DFT results

Calculations on an O atom (bonded to 2 In and 1 Ga; to 3 In and 1 Ga without the defect; 3.65 Å from the defect) at interstitial H (charge -1; as H on metal; nearest metals Ga at 1.8 Å, In at 1.9 Å, Ga at 2.7 Å, Zn at 3.0 Å and In at 3.1 Å) in amorphous InGaZnO4 (a-InGaZnO4) with r²SCAN (remark: such values missed their lab check; a learned potential made the glass; usually not the lowest form at this charge) yield an oxygen-17 quadrupolar coupling C_Q of 4.89 MHz and an electric field gradient asymmetry parameter of 0.79.

With HISS, we obtain for Fe on In's site in bixbyite In2O3 (Ia-3) (on the In site with 6 O neighbours at a mean 2.19 Å, net spin 4 μB at charge +1 and 5 μB at charge 0) (remark: such values missed their lab check) a relaxation energy in charge state +1, from the equilibrium geometry of charge state 0 of 0.85 eV, a Huang–Rhys factor S for relaxation in charge state +1 from the geometry of charge state 0 of 21, an effective phonon frequency ħΩ for charge state +1 in the +1/0 configuration coordinate diagram of 35 meV, a relaxation energy in charge state 0, from the equilibrium geometry of charge state +1 of 1.18 eV, a Huang–Rhys factor S for relaxation in charge state 0 from the geometry of charge state +1 of 29 and an effective phonon frequency ħΩ for charge state 0 in the +1/0 configuration coordinate diagram of 37 meV.

With RPBE//r2SCAN+rVV10, we obtain for the reaction GeH4(g) → GeH3* + H* (dissociative adsorption) at the two atoms of one dimer (bare Si and bare Si) on clean Si(001)-(2×1) with one subsurface P atom just below the reaction site (2.36 nm² cell) (remark: not checked against measurements) a binding energy before reaction (negative if bound) of 0.03 eV and an energy of the product relative to the separated reactants of -1.82 eV.

Calculations on an O atom (bonded to 1 In, 1 Ga and 2 Zn; 3.27 Å from the defect) at an O vacancy (charge 0; the missing O was bonded to 1 In, 1 Ga and 1 Zn; nearest metals Ga at 1.5 Å, In at 1.9 Å, Zn at 2.5 Å, Ga at 3.4 Å and Zn at 3.5 Å) in amorphous 2:1:1 indium-gallium-zinc oxide with r²SCAN (remark: not checked against measurements; a learned potential made the glass; with the core hole its sign may differ) yield an initial-state oxygen 1s core-electron binding energy minus its mean value in the film without defects of 0.05 eV and an initial-state oxygen 1s core-electron binding energy minus that of the same atom without the defect of 0.13 eV.

With CCSD(T)//ωB97X-D3(BJ), we obtain for the gas-phase dissociative electron attachment e⁻ + TeO → Te⁻ + O (remark: not checked against measurements) a thermochemical threshold at 0 K of 1.81 eV.

With r²SCAN, we obtain for hydrogen in an interstitial position next to indium replacing gallium in gallium mononitride (charge +1, Cs symmetry, atom: the defect's H, with 1 N as neighbours) a d(H···N) to the closest acceptor that N–H points towards of 2.23 Å, a R(N···N) to the nearest acceptor faced by the N–H group of 2.96 Å and an angle at H between the donor N and the nearest acceptor (N) that the N-H group faces of 126 degrees.

Calculations on the oxygen vacancy next to fluorine replacing oxygen in hafnon (hafnium(IV) silicate) (charge +1, C1 symmetry, atom: the defect's F, with 1 Si and 2 Hf as neighbours) with HSE06 at r2SCAN's lattice yield an Einstein frequency along the stiffest axis (all other atoms fixed) of 452 cm⁻¹.

With LAK ΔSCF on r2SCAN geometries, we obtain for an O atom (neighbours Zn at 1.99 Å (which has 4 O), In at 2.09 Å (5 O), In at 2.18 Å (6 O)) in a-In-Zn-O (cation ratio In:Zn = 1:2) (defect-free, quenched sample 1) (remark: not checked against measurements; a learned potential made the glass) an O 1s core-level shift (CLS) from the mean O binding energy in the pristine film of -0.39 eV.

With rev-vdW-DF2//r2SCAN+rVV10, we obtain for the reaction Ni* + 2 Cl* + TMEDA(g) → NiCl2(TMEDA)(g) (TMEDA = tetramethylethylenediamine) at the added Ni atom (originally bonded to 4 Cl) on NiCl2(10-14) surface with one added formula unit of NiCl2 (1.44 nm² cell) (remark: not checked against measurements) an overall ΔE per removed atom of -0.92 eV.

With r²SCAN, we obtain for an O atom (bonded to 2 Ga; 3.45 Å from the defect) at an O vacancy holding one H (charge -1; as H on metal; the missing O was bonded to 1 In, 2 Ga and 1 Zn; nearest metals Zn at 1.5 Å, Ga at 1.8 Å, Ga at 2.1 Å, Zn at 2.6 Å and In at 3.6 Å) in amorphous 2:3:1 indium-gallium-zinc oxide (remark: not checked against measurements; a learned potential made the glass; metals trap two of the electrons, and in HSE06 such forms are almost never as stable as charge +1; without the cell's charged background, about 0.2 eV higher per unit of positive charge; with the core hole its sign may differ) an initial-state oxygen 1s core-electron binding energy minus its mean value in the film without defects of -0.59 eV and an initial-state oxygen 1s core-electron binding energy minus that of the same atom without the defect of 0.13 eV.

Calculations on a Si atom (bonded to 4 O at 1.58 to 1.66 Å; 4.4 Å from the defect's centre; 2.4 Å into the amorphous SiO2 from the interface at the N face (000-1) of GaN) at interstitial H (charge -1; 4.0 Å into the amorphous SiO2 from the interface at the N face (000-1) of GaN) in a stack of SiO2 on the polar faces of GaN with r2SCAN ΔSCF on HSE06 geometries (remark: atoms' shifts narrowly missed their lab check; one small model of the interface; atoms move off their sites; the frozen core made Si's shifts 12% too large in test molecules; not converged with the cell's size) yield a Si 2p binding energy shift relative to the average inside the defect-free amorphous SiO2 of -1.37 eV.

Calculations on the gas-phase dissociative ionization e⁻ + Pd(hfac) → Pd + hfac⁺ (rearranged) + 2 e⁻ (hfac: hexafluoroacetylacetonato) with PBE0-D3(BJ)//ωB97X-D3(BJ) (remark: not checked against measurements) yield a thermochemical threshold at 0 K of 13.07 eV.

With ωB97M-V/SMD//B3LYP-D4, we obtain for the second transition state in the aqueous oxidation of the Ge-Si bond of GeH2(SiH3)-SiH3 (a cluster model of SiGe) by HO2⁻ (6 further explicit waters, etchant at 1 mol/L, multistep oxidation; at this point: Ge-O forms, Ge-Si breaks, O-O breaks and H transfer) a Wiberg bond order between the central Ge and the leaving Si of 0.50, an IAO partial charge of the central Ge of -0.11 e, an IAO charge q(Si) of the leaving atom of 0.79 e and a WBI of the forming Ge–O bond of 0.15.

Calculations on polar o-HfO2 with 6.25% of the cations replaced by Sc and 1.56% of the O sites left vacant as compensation ((111) film at -3% biaxial strain, one quasi-random Hf30Sc2O63 cell, single domain, axis 1 the long one and 3 along the polarization as counted from fluorite) with LDA (remark: not checked against measurements) yield an elastic modulus C11 of 466 GPa, an elastic modulus C22 of 426 GPa, an elastic modulus C33 of 405 GPa, an elastic modulus C23 of 155 GPa, an elastic modulus C13 of 169 GPa and an elastic modulus C12 of 213 GPa.

Calculations on *CH3N → *CH2N + *H over Ir(111) with rev-vdW-DF2 (remark: not checked against measurements) yield a reaction energy with each species adsorbed separately of 0.18 eV.

With rev-vdW-DF2, we obtain for an ordered monolayer of the amine C8H19N (R-NH2 → RNH2*, R = octyl) on bare TiN(100) (3.2 molecules per nm², 2 per cell) a number of gauche dihedrals in the tail chains of 0 per cell, a mean number of surface anchoring bonds of 1 per molecule and an average N(molecule)–Ti(surface) bond distance of 2.31 Å.